Simulation summary

When gaseous AlBr3(C2H4) is calculated with PBE0-D3(BJ), the Al-Br bond distance, center to ligand is 2.260 angstrom, the Al-C bond distance, center to ligand is 2.521 angstrom, the q(Al) of the central atom, IAO is 0.80 e and the net atomic charge of the central aluminum atom by Bader partitioning is 2.33 e.

When an O atom (in CO; bonded to C) of reacted CO (inserted into a surface Si-Si bond) on Si(100)-(2×1), with one F on each dimer atom (coverage 0.85 per nm²) is calculated with r2SCAN on r2SCAN+rVV10 geometries (remark: other products may be lower; less sure, as electrons probably drifted into a level that the hole pulls down), the Q_Bader of O (final state, incl. core-hole charge) is -0.65 e and the screening electrons gained by the adsorbate with the core hole (Bader count, which overstates charge transfer) is 0.75.

We ran r2SCAN on an O atom (bonded to 2 In, 1 Ga and 1 Zn; 2.60 Å from the defect) at interstitial H (charge +1; as a hydroxyl; nearest metals In at 2.5 Å, Zn at 2.5 Å, Zn at 2.7 Å, Zn at 2.7 Å and In at 2.7 Å) in a-InGaZnO4 (cooling rate 270 K/ps) (remark: not checked against measurements; a learned potential made the glass; without the cell's charged background, about 0.2 eV higher per unit of positive charge; with the core hole its sign may differ) and found that its initial-state O 1s core-level binding energy shift relative to the O average in the defect-free film is 0.25 eV and its initial-state O 1s core-level binding energy shift relative to the same atom in the defect-free structure is 0.27 eV.

When B atom adsorbed on the Ru(0001) surface is calculated with r2SCAN+rVV10//rev-vdW-DF2 (remark: the same calculation in rev-vdW-DF2 missed its lab check), the energy of formation from BH3(g) and H2(g) is -1.31 eV.

We ran RPBE + transition-state theory with a kT/h prefactor on a regular In-O bond near the interface of amorphous HfO2 on amorphous InGaZn4O7 (0.7 Å into the amorphous InGaZn4O7 from interface 2, total charge 0, reaction: among the atoms of In-O + H2O, a step that breaks Zn-O, O-Hf, Hf-O, Hf-O and O-H and forms In-O, Zn-O, Hf-O and O-H) (remark: one path at one site in one model; a more direct path may be much lower; not checked against measurements) and found that its log10(k_f/s⁻¹) with zero-point energy correction at 125 °C is 8.7, its log10(k_f/s⁻¹) with zero-point energy correction at 400 °C is 10.7, its base-10 logarithm of the reverse rate constant (s⁻¹) including zero-point energy at 125 °C is 7.1 and its base-10 logarithm of the reverse rate constant (s⁻¹) including zero-point energy at 400 °C is 9.7.

We ran r2SCAN+rVV10 on the reaction Hf* + TMEDA(g) → Hf(TMEDA)* (TMEDA = tetramethylethylenediamine) at a top Hf atom (originally bonded to 5 F and 1 O) on amorphous HfO2 (6.7 F nm⁻²) (1.19 nm² surface cell) (remark: not checked against measurements; a state may be metastable; one patch of a glass that a learned potential made; the surface is metastable, as it has a lower form) and found that its ΔE of ligand uptake is -2.17 eV.

When the gas-phase reaction Mo(MeCp)(CO)(NO) + cyclo[NHSiH2NHSiH2] → MoH(cyclo[NSiH2NHSiH2])(MeCp)(CO)(NO) (second reactant: a molecular model of a silazane ring of two Si; surface modeled: silicon nitride) is calculated with ωB97M-V//ωB97X-D3(BJ) (remark: not checked against measurements; a structure keeps a stray imaginary mode), the enthalpic barrier at 298 K from infinitely separated reactants along the singlet reaction path is -13.4 kJ/mol.

We ran transition-state theory on HSE06-D3(BJ)//r2SCAN+rVV10 on the reaction O-H* + SiHCl3 → O-SiHCl2* + HCl on amorphous Si2N2O functionalized with NH2 at 1.7/nm², OH at 3.4/nm² and NH at 3.4/nm² (1.18 nm² supercell, gas pressure 10 Pa) (remark: r2SCAN+rVV10 missed its lab check on sticking probabilities; its edge-sharing tetrahedra may be unusually reactive; one patch of a glass that a learned potential made; the adsorbed by-product has given its proton to another atom; the slab has a lower form) and found that its log10(k_−1/s⁻¹) for the reverse step at 250 °C is 1.8.

When aqueous-phase rupture of the Si–Ge linkage in SiH2(GeH3)-GeH3, a cluster mimicking SiGe, by HF2⁻ in the presence of NH4⁺ (microsolvated by 3 additional H2O, c(preassociated etchant) = 1 mol/L, associative path) is calculated with ωB97M-V/C-PCM//B3LYP-D4 (remark: this method missed its lab check; in ωB97M-V/SMD it lies below a neighboring minimum, so is no barrier from that side), the Gibbs free energy change at 25 °C from the separated reactants to transition state 4 (H-transfer step) is 80.8 kJ/mol.

We ran RPBE//rev-vdW-DF2 on the reaction SiBr2I2* → SiBr2I* + I* on Si-terminated tetragonal MoSi2(112) (remark: not checked against measurements; an adsorbate has partly split) and found that its reaction energy with each species adsorbed separately is -0.75 eV.

We ran a collision-limit estimate on CCSD(T)//PBE0-D3(BJ) on the gas-phase reaction Mn(allyl)2 → Mn(allyl) + allyl (remark: not checked against measurements; a ground state's spin is unsure; a large T1 diagnostic; the program warned about an electronic state) and found that its upper-limit estimate of log10(k_∞ / s⁻¹) at T = 200 °C is -3.9, its upper-limit estimate of log10(k_∞ / s⁻¹) at T = 300 °C is 0.2 and its upper-limit estimate of log10(k_∞ / s⁻¹) at T = 400 °C is 3.1.

When randomly placed interstitial N atoms in RhAl (Pm-3m) (11.8 per 100 lattice sites) is calculated with PBEsol (remark: a cell changed shape, which a film might not allow; not fully relaxed), the minimum N–N nearest-neighbor distance is 2.56 angstrom, the closest N···Al contact is 1.79 angstrom, the closest N···Rh contact is 1.98 angstrom, the minimum Al–Al nearest-neighbor distance is 2.64 angstrom, the closest Al···Rh contact is 2.36 angstrom and the minimum Rh–Rh nearest-neighbor distance is 2.63 angstrom.

When a C atom (bonded to H and 2 C, and to 2 Ir of the surface) of intact adsorbed (1,3-cyclohexadiene)(methylcyclopentadienyl)iridium on adsorbate-free Ir (111) facet (surface coverage 0.98 nm⁻²) is calculated with RPBE ΔSCF on r2SCAN+rVV10 geometries (remark: its lab check passed, but had no case like this; partly dissociated, with a bond stretched by over 18%), the binding energy of the C 1s photoemission line (zero at the Fermi level, calibrated using one measured line) is 284.78 eV.

When aqueous [Hg(NH3)6]²⁺ (octahedral, singlet) is calculated with ωB97M-V/SMD//B3LYP-D4 with no outer waters, the Wiberg bond index (WBI) for Hg–N(ammonia) is 0.14.

When W(CH3)3(CH)* → W(CH3)3* + CH* on W(110) is calculated with optB88-vdW//rev-vdW-DF2 (remark: the same calculation in rev-vdW-DF2 missed its lab check), the E_TS − E_IS, with the adsorbed reactant as initial state is 0.54 eV.

We ran transition-state theory on optB88-vdW//r2SCAN+rVV10 on H2 adsorbed on methylated amorphous SiO2 (a model of SiOCH), with 2.8 Si-CH3 and 1.4 OH per nm², carrying the product of O-H* + Ru(EtCp)2 → O-Ru(EtCp)* + EtCpH (1.45 nm² cell) (remark: not checked against measurements; one patch of a glass that a learned potential made; the precursor's own reaction is doubtful; the slab may have a lower form) and found that its activation energy for molecular desorption from the Arrhenius equation at 250 °C is 0.31 eV, its base-10 logarithm of the rate constant for desorption of the intact molecule in s⁻¹ at 150 °C is 11.5, its base-10 logarithm of the rate constant for desorption of the intact molecule in s⁻¹ at 250 °C is 12.2, its base-10 logarithm of the rate constant for desorption of the intact molecule in s⁻¹ at 350 °C is 12.7 and its base-10 logarithm of the rate constant for desorption of the intact molecule in s⁻¹ at 450 °C is 13.1.

When CH3NCH2 adsorbed on Al-terminated γ-TiAl(110) is calculated with RPBE//rev-vdW-DF2 (remark: the same calculation in rev-vdW-DF2 missed its lab check), the binding energy to the surface (negative if bound) is -0.44 eV and the energy of formation from CH4(g), NH3(g) and H2(g) is 2.87 eV.

When a Ga atom (with a share of the trapped electrons; neighbours O at 1.84, 1.93 and 1.99 Å; nearest metal Ga at 2.61 Å; 1.45 Å from the defect) at an O vacancy (charge 0; the missing O was bonded to 3 Ga; nearest metals Ga at 1.4 Å, Ga at 1.6 Å, Ga at 2.3 Å, Ga at 3.4 Å and Zn at 3.4 Å) in amorphous Ga-Zn mixed oxide with a molar Ga-to-Zn ratio of 2:1 is calculated with LAK on r2SCAN geometries (remark: such values missed their lab check; a learned potential made the glass), the ⁷¹Ga quadrupole coupling C_Q (eQV_zz/h) is -27.0 MHz and the electric field gradient asymmetry parameter is 0.71.

We ran r2SCAN-D4//ωB97X-D3(BJ) on the gas-phase dissociative electron attachment e⁻ + c-C4H2F4 → C4HF4⁻ (SMILES FC1(F)[C]=CC1(F)F) + H (parent molecule: 3,3,4,4-tetrafluorocyclobutene) (remark: not checked against measurements) and found that its thermochemical reaction threshold ΔE(0 K) is 2.28 eV.

We ran ωB97M-V/SMD//B3LYP-D4 on the first transition state in the aqueous cleavage of the In-O bond of In(OH)2(H2O)-OIn(OH)2(H2O) (a cluster model of In2O3) by HF2⁻ with NH4⁺ (3 further explicit waters, etchant at 1 mol/L, its parts already together, a path on which the metal first binds the new group; at this point: In-F forms) and found that its In-O WBO (bond to leaving group) is 0.40, its IAO-derived charge of the indium center is 1.61 e, its IAO-derived partial atomic charge on the O being displaced is -0.90 e and its Wiberg bond index of the forming In–F bond is 0.10.

When NF3 adsorbed on amorphous Al2O3 with 7.2 F per nm² (0.90 intact molecules per nm²) is calculated with r2SCAN+rVV10 (remark: partly dissociated, with a bond stretched by over 18%; one small patch, and a learned potential made the glass; the surface is metastable, as it has a lower form; at best metastable, as a reacted form is lower in r2SCAN+rVV10), the total Bader charge summed over the adsorbate atoms, net of nuclear charge is -0.02 e and the vacuum level shift upon adsorption is -0.68 eV.

We ran r2SCAN with HSE06 band edges on Si on O's site in Dy2O3 (Ia-3) (remark: an unsure finite-size correction; a charge may not be stable; the host's gap may be too narrow; 4f levels left out) and found that its transition level (+5/+6) above E_v is 2.05 eV and its transition level (+5/+6) below E_c is 3.40 eV.

We ran harmonic transition-state theory on RPBE//rev-vdW-DF2 on surface decomposition of CH2CHCH2* to CH2CHCH* + H* on the Si termination of CoSi2(111) (remark: the barrier may be too low, as DFT didn't follow the whole path) and found that its log₁₀ of the forward rate constant k_f (s⁻¹) at 200 °C is 7.5, its log₁₀ of the forward rate constant k_f (s⁻¹) at 300 °C is 8.6, its log₁₀ of the forward rate constant k_f (s⁻¹) at 400 °C is 9.5 and its log10 of the reverse rate constant in s⁻¹ at 300 °C, per site at unit coverages is 8.2.

When Cr_{i} in HfO4Zr (Cmmm, no. 65) (chemical potentials referenced to the elemental phases) is calculated with HSE06 (remark: a lower state may be missing; a hybrid suits this metal reservoir poorly; not checked against measurements), the defect formation energy ΔH_D,q (q = 0, E_F = E_V) is 4.24 eV.

We ran transition-state theory on r2SCAN+rVV10 on bis(ethylcyclopentadienyl)ruthenium adsorbed on a full inhibitor layer of bis(dimethylamino)dimethylsilane (bound by SiMe2(NMe2)2 → SiC6H17N2* + ½ H2; 0.7 per nm²) on bare (0001) face of cobalt (1.47 nm² supercell) (remark: not checked against measurements; the inhibitors move aside, over an unknown barrier; with estimated vibrations) and found that its activation energy for molecular desorption from the Arrhenius equation at 250 °C is 0.63 eV, its log10 of the pre-exponential factor for molecular desorption in s⁻¹ at 250 °C is 18.2, its base-10 logarithm of the rate constant for desorption of the intact molecule in s⁻¹ at 150 °C is 10.7, its base-10 logarithm of the rate constant for desorption of the intact molecule in s⁻¹ at 250 °C is 12.1 and its base-10 logarithm of the rate constant for desorption of the intact molecule in s⁻¹ at 350 °C is 13.1.

We ran PBEsol + Boltzmann transport with a constant mean free path on Ge6Ru7Sc4 (Im-3m, no. 229) (after r2SCAN structural relaxation) (remark: not checked against measurements) and found that its transverse orbital magnetoresistance Δρ/ρ at Bλ = 100 T nm (averaged over three axes) is 4.7 %, its transverse orbital magnetoresistance Δρ/ρ at Bλ = 1000 T nm (averaged over three axes) is 90 %, its longitudinal orbital MR (three-axis average, field × mean free path = 100 T nm) is 2.7 % and its longitudinal orbital MR (three-axis average, field × mean free path = 1000 T nm) is 27 %.

When aqueous-phase Si–C scission by HF in the Si(OH)3-CH2SiH3 cluster model of SiC or SiCO (with 4 extra water molecules treated explicitly, 1 mol L⁻¹ etchant, via a dissociative pathway) is calculated with ωB97M-V/C-PCM//B3LYP-D4 (remark: this method missed its lab check; the change with temperature is unreliable), the log10 of the per-bond transition state theory rate in s⁻¹ at 80 °C in 1 M etchant is -12.8.

We ran r2SCAN on Cu on Ru's site in amorphous Ru72B28 (mean over sites) (remark: this method missed its lab check; a learned potential made the glass; some hops differ from the host atom's; sites were chosen for an easy hop of the host's atom) and found that its relative activation energy for vacancy hopping vs Ru (barrier difference less binding) is -0.41 eV.

When Al on Ti's site in tetragonal PbTiO3 (P4mm) (with the pure elements as reservoirs) is calculated with r2SCAN with HSE06 band edges (remark: not checked against measurements), the formation energy (E_F = E_g/2) is 1.61 eV and the lowest-formation-energy charge state at midgap is -1 e.

We ran r2SCAN+rVV10 on a β-Si3N4(10-10) slab with 2.3 HCl adsorbed per nm² of its initially bare face (1.32 nm² surface cell) (remark: a rebuilt layer, which a real surface needn't reach) and found that its HOMO level of the slab's upper half relative to vacuum is -5.65 eV and its conduction band minimum of the slab's upper half relative to vacuum is -2.66 eV.

We ran ωB97M-V//PBE0-D3(BJ) on gaseous Cd(NMe2) and found that its spin multiplicity of the lowest-energy spin state is 2.

When an H atom (neighbours Zn at 1.76 Å (which has 4 O); nearest O at 2.22 and 2.44 Å) with the most spin in its sphere at interstitial H (charge 0; as H on metal; nearest metals Zn at 1.8 Å, Ga at 2.6 Å, Ga at 2.7 Å, Ga at 2.8 Å and Ga at 2.9 Å) in amorphous Ga-Zn mixed oxide with a molar Ga-to-Zn ratio of 1:1 is calculated with LAK on r2SCAN geometries (remark: a learned potential made the glass; this form is never the stable one in HSE06), the site-projected s spin magnetisation (PAW sphere) is 0.283 electrons.